Computed values

## pristine Ru(0001), reaction HfCp(OMe)3 → C8H13HfO3* + H* (by C-H scission; HfCp(OMe)3 = (cyclopentadienyl)trimethoxohafnium) at a full inhibitor layer of acetylacetone (enol) (bound by Hacac → C5H7O2* + ½ H2; 2.5 per nm²), less one molecule per cell,, 1.57 nm² surface unit cell, gas-phase pressure of 10 Pa
transition-state theory on rev-vdW-DF2//r2SCAN+rVV10 results
remark: not checked against measurements; an unconfirmed saddle; other bonds change too; with estimated vibrations
Arrhenius activation energy of the reaction from the adsorbed state at 250 °C: 0.58 eV
log10 of the forward rate constant from the adsorbed state (s⁻¹) at 250 °C: 7.5
log10 of the rate constant of the reverse reaction in s⁻¹ at 250 °C: 10.1
log10 of the reactive sticking probability at 250 °C: -7.2

## a-SiO2 (4.1 OH/nm²), reaction O-H* + Hf(MeCp)2Me(OMe) → O-Hf(MeCp)2Me* + MeOH (Hf(MeCp)2Me(OMe) = methoxo(methyl)bis(methylcyclopentadienyl)hafnium) at a full inhibitor layer of (dimethylamino)trimethylsilane (bound by SiMe3(NMe2) + H* → SiC3H9* + C2H7N; 2.8 per nm²), less one molecule per cell,, 1.45 nm² surface unit cell, gas-phase pressure of 10 Pa
transition-state theory on HSE06-D3(BJ)//r2SCAN+rVV10 results
remark: not checked against measurements; an unconfirmed saddle; one patch of a glass that a learned potential made; the slab has a lower form; with estimated vibrations
Arrhenius activation energy of the reaction from the adsorbed state at 250 °C: 0.74 eV
log10 of the forward rate constant from the adsorbed state (s⁻¹) at 250 °C: 3.6
log10 of the rate constant of the reverse reaction in s⁻¹ at 250 °C: 12.0
log10 of the reactive sticking probability at 250 °C: -6.3

## amorphous Si3N4 with 4.3 NH2 and 4.3 NH per nm², reaction Mo(cht)(CO)3 → Mo(cht)(CO)2* + CO (Mo(cht)(CO)3 = tricarbonyl(cycloheptatriene)molybdenum) at a full inhibitor layer of butanal (bound by butanal → C4H8O*; 0.9 per nm²), 1.16 nm² cell, gas at 10 Pa
transition-state theory on ωB97M-V//r2SCAN+rVV10 results
remark: not checked against measurements; an unconfirmed saddle; its edge-sharing tetrahedra may be unusually reactive; one patch of a glass that a learned potential made; the slab has a lower form; with estimated vibrations
Arrhenius activation energy of the reaction from the adsorbed state at 250 °C: 1.41 eV
log10 of the forward rate constant from the adsorbed state (s⁻¹) at 250 °C: -1.0
log10 of the rate constant of the reverse reaction in s⁻¹ at 250 °C: 2.7
log10 of the reactive sticking probability at 250 °C: -10.6

## a-Al2O3 (7.2 OH/nm²), reaction Ru(chd)(CO)3 → Ru(chd)(CO)2* + CO (Ru(chd)(CO)3 = tricarbonyl(1,3-cyclohexadiene)ruthenium), 1.11 nm² surface unit cell, gas-phase pressure of 10 Pa
transition-state theory on HSE06-D3(BJ)//r2SCAN+rVV10 results
remark: r2SCAN+rVV10 missed its lab check on sticking probabilities; one patch of a glass that a learned potential made; other bonds change too; the slab has a lower form
Arrhenius activation energy of the reaction from the adsorbed state at 250 °C: 1.59 eV
log10 of the forward rate constant from the adsorbed state (s⁻¹) at 250 °C: -1.9
log10 of the rate constant of the reverse reaction in s⁻¹ at 250 °C: 5.5
log10 of the reactive sticking probability at 250 °C: -11.7

## a-HfO2 (6.7 OH/nm²), reaction C3H9OSi* + H2O → C3H10OSi + OH* at a full inhibitor layer of (dimethylamino)trimethylsilane (bound by SiMe3(NMe2) + H* → SiC3H9* + C2H7N; 2.5 per nm²), 1.19 nm² surface unit cell, gas-phase pressure of 10 Pa
transition-state theory on ωB97M-V//r2SCAN+rVV10 results
remark: r2SCAN+rVV10 missed its lab check on layers' densities and losses; one patch of a glass that a learned potential made
Arrhenius activation energy of the reaction from the adsorbed state at 250 °C: 1.06 eV
log10 of the forward rate constant from the adsorbed state (s⁻¹) at 250 °C: 2.2
log10 of the rate constant of the reverse reaction in s⁻¹ at 250 °C: 9.5
Ea,des of the gaseous product at 250 °C (Arrhenius): 0.56 eV
log10 k_des (k_des in s⁻¹) for the gaseous product at 250 °C: 11.8
log10 of the reactive sticking probability at 250 °C: -5.5

## TiN(100) (clean surface), reaction Zr(NMe2)4 → C8H23N4Zr* + H* (by C-H scission, on the surface's metal atoms; Zr(NMe2)4 = tetrakis(dimethylamido)zirconium) at a full inhibitor layer of aniline (bound by aniline → C6H6N* + ½ H2; 4.5 per nm²), 1.78 nm² surface unit cell, gas-phase pressure of 10 Pa
transition-state theory on rev-vdW-DF2//r2SCAN+rVV10 results
remark: not checked against measurements; a higher saddle may lie on the way; an unconfirmed saddle; its electronic state is in doubt; with estimated vibrations
Arrhenius activation energy of the reaction from the adsorbed state at 250 °C: 3.02 eV
log10 of the forward rate constant from the adsorbed state (s⁻¹) at 250 °C: -21.6

## pristine W(110), reaction HfCl4 → HfCl3* + Cl* at a full inhibitor layer of trimethoxy(propyl)silane (bound by Si(nPr)(OMe)3 → SiC5H13O2* + CH2O* + ½ H2; 2.0 per nm²), 1.48 nm² surface unit cell, gas-phase pressure of 10 Pa
transition-state theory on r2SCAN+rVV10 results
remark: not checked against measurements; a lower path may exist; from a constrained structure, not a true saddle; the inhibitors move aside, over an unknown barrier; the top may be a constrained point on the way into the layer; with estimated vibrations
Arrhenius activation energy of the reaction from the adsorbed state at 250 °C: 1.57 eV
base-10 logarithm of the Arrhenius A factor for reaction from the adsorbed precursor state in s⁻¹ at 250 °C: 13.4
log10 of the forward rate constant from the adsorbed state (s⁻¹) at 250 °C: -1.7
log10 of the rate constant of the reverse reaction in s⁻¹ at 250 °C: 3.8
log10 of the forward rate per site in s⁻¹ at 250 °C, ignoring the reverse reaction: -1.7

## pristine Mo(110), reaction SiMe2(NMe2)2 → C6H17N2Si* + H* (by C-H scission; SiMe2(NMe2)2 = bis(dimethylamino)dimethylsilane), 1.12 nm² surface unit cell, gas-phase pressure of 10 Pa
transition-state theory on r2SCAN+rVV10 results
remark: this method missed its lab check on sticking probabilities; crowded by its periodic images; with estimated vibrations
Arrhenius activation energy of the reaction from the adsorbed state at 250 °C: 0.27 eV
base-10 logarithm of the Arrhenius A factor for reaction from the adsorbed precursor state in s⁻¹ at 250 °C: 13.2
log10 of the forward rate constant from the adsorbed state (s⁻¹) at 250 °C: 10.6